Computed values

Crystal & Space group & System & Theory & Remark & Result \\
\hline
gaseous GaMe2(NC4H8) & - & name: dimethyl(pyrrolidino)gallium & binary-encounter-Bethe (BEB) theory on G0W0 levels//ωB97X-D3(BJ) & not checked against measurements & electron energy E_max at peak ionization cross section 73 eV \\
o-hafnium oxide & Pca21, no. 29 & N substituting for O next to Ta substituting for Hf, charge +1, spin 1/2, on the O site with 3 Hf at a mean 2.10 Å, about C1 symmetry, nucleus: Hf with 6 O at 2.03 to 2.24 Å and 1 N at 2.25 Å, 2.25 Å from the atom with the most spin & HSE06 hybrid DFT & hardly checked against measurements for such a metal; the electron may be partly the host's own; the isotropic part lacks core polarization & isotropic hyperfine coupling constant of ¹⁷⁷Hf -14.8 MHz; ¹⁷⁷Hf anisotropic hyperfine parameter b (A∥ = a + 2b) -0.58 MHz \\
aqueous cleavage of the Si-O bond of SiH2(SiH3)-OH (a cluster model of silicon) by F⁻ & - & 3 further explicit waters, etchant at 1 mol/L, associative path & r2SCAN-D4/SMD//B3LYP-D4 & this method missed its lab check; rough, as its top isn't a saddle & log10 of the per-bond transition state theory rate in s⁻¹ at 25 °C in 1 M etchant -1.5 \\
gas-phase reaction GaH2(hmds) + e⁻ → GaH2 + hmds⁻ & - & hmds: bis(trimethylsilyl)amido & B2GP-PLYP-D3(BJ)//ωB97X-D3(BJ) & not checked against measurements & thermodynamic energy threshold E_thr at 0 K 1.66 eV \\